Formula; Space group; Case; Functional; Remark; Result
zinc blende GaN with Er on 41.7% of the cation sites; -; stress-free, one quasi-random Ga28Er20N48 cell; r2SCAN; not checked against measurements; lattice constant a 4.792 Å
Σ51 (117)[1-10] symmetric tilt grain boundary in rock-salt HfN; -; -; r²SCAN + Landauer transport; "this method missed its lab check on pure metals' clean boundaries; may not be converged"; "specific resistance 2.88 fΩ m²; mean electron reflection probability 75.8 %; Landauer conductance per area 0.2632 ×10¹⁵ S/m²"
Sr on free-standing graphene with an O_4 divacancy (O substituting rim carbons); -; initial adsorption site, periodic layer of 70 atoms per supercell; r²SCAN+rVV10; -; work function (on the atom's side) 4.10 eV
α-Al2O3; R-3c; Si on O's site, charge +4, Si relaxed off the site, like an interstitial beside a vacancy, no free-carrier scattering, 1e20 defects/cm³, 300 K, relaxation-time approximation; HSE06 (partly with r²SCAN force constants) + T-matrix and Boltzmann transport; "the same calculation in r2SCAN missed its lab check on dopants that give free carriers; the defect's scattering is probably a little low"; "phonon frequency (below which 50% of the heat is carried) 3.6 THz; phonon mean free path (below which 50% of the heat is carried) 51 nm"
MoSi2; I4/mmm, tetragonal; C11b, [100](001) shear, all other σij = 0; r2SCAN; -; strain normal to the plane (at 28% shear strain) 6.6 %
gaseous Mo(NEtMe)5; -; -; ωB97M-V//PBE0-D3(BJ); -; ground-state spin multiplicity 2
AlBr_ads + H_ads → Al_ads + HBr_ads on the (110) surface of tungsten; -; -; r²SCAN+rVV10//rev-vdW-DF2; this method puts whole depositions too far uphill; reaction energy (each species adsorbed separately) 2.39 eV
gas-phase dissociation BCpCl2⁺ → BCl2⁺ + Cp; -; -; ωB97M-V//ωB97X-D3(BJ); not checked against measurements; dissociation energy at 0 K 2.54 eV
anatase TiO2 with 4 Al for Ti and 4 Sb for Ti in 8 formula units; -; lowest arrangement found, stress-free, space group P2/c, the ideal anatase cell's axes a ≤ b; r²SCAN+rVV10; this method missed its lab check; "soft-mode frequency along a 322 cm-1; soft-mode frequency along b 322 cm-1; soft-mode frequency along c 249 cm-1; soft-mode share of the ionic permittivity along a 0.14; soft-mode share of the ionic permittivity along b 0.14; soft-mode share of the ionic permittivity along c 0.11"
gaseous isopropanol (iPrOH); -; C atom (bonded to H, O and 2 C), molecule in isolation; r²SCAN+rVV10; -; "bond length C-H 1.10 Å; bond length C-O 1.43 Å; shortest bond length C-C 1.51 Å; longest bond length C-C 1.52 Å"
Mo(C6H6)2 adsorbed on Mo(110) precovered with 4.6 NH per nm²; -; 1.75 nm² cell; RPBE//rev-vdW-DF2; the same calculation in rev-vdW-DF2 missed its lab check on clean surfaces; "adsorption energy (negative if bound) 0.56 eV; change in adsorption energy from the clean surface (positive if weaker) 0.73 eV"
2H-MoSe2; -; indium replacing molybdenum (In_Mo); r²SCAN+rVV10; -; "distance from the In atom to its nearest neighbour, Se (charge +1) 2.68 Å; displacement of the In atom from the lattice site (charge +1) 0.12 Å; distance from the In atom to its nearest neighbour, Se (charge -2) 2.64 Å; displacement of the In atom from the lattice site (charge -2) 0.08 Å"
organosilicate glass (SiCOH) with 25% of its bridges as Si-CH2-Si (Si32C16O48H32 model); -; reaction Si-O + HF → Si-F + H-O of one molecule with one Si-O bond, at one 1.62 Å bond picked for a low product, with the attacked Si bonded to 4 O, and the leaving O to 2 Si at an angle of 162° to the bond, with the molecule beside it, before it reacts; r²SCAN+rVV10; the glass is a bond-switching model; "distance from the attacked Si to the leaving O 1.62 Å; distance from the attacked Si to the molecule's F 3.07 Å; distance from the molecule's F to the transferred H 0.95 Å; distance from the leaving O to the transferred H 3.54 Å"
amorphous In-Ga oxide (In:Ga = 1:1); -; "Ga atom (bonded to 4 O; 3.48 Å from the defect) at an O vacancy holding one H (charge -1; as H on metal; the missing O was bonded to 3 In; nearest metals In at 1.7 Å, In at 1.9 Å, In at 2.4 Å, Ga at 3.4 Å and In at 3.4 Å)"; LAK on r²SCAN geometries; "such values missed their lab check; a learned potential made the glass; metals trap two of the electrons, and in HSE06 such forms are almost never as stable as charge +1"; quadrupole coupling C_Q of ⁷¹Ga 21.9 MHz
amorphous SiO2 with 4.1 OH per nm²; -; "Mo(C6H6)2 adsorbed on a full inhibitor layer of (dimethylamino)trimethylsilane (bound by SiMe3(NMe2) + H* → SiC3H9* + C2H7N; 2.8 per nm²), less one molecule per cell,, 1.45 nm² cell, gas at 10 Pa"; transition-state theory on rev-vdW-DF2//r²SCAN+rVV10; "not checked against measurements; a structure isn't fully relaxed; one patch of a glass that a learned potential made; the slab has a lower form; with estimated vibrations"; log10 of the equilibrium fractional coverage by the intact molecule, ignoring reactions (250 °C) -7.2
Ag; -; interstitial fluorine atom (F_i), lowest-energy structure on the migration pathway; PBEsol; this method missed its lab check; relaxation volume 16.9 Å³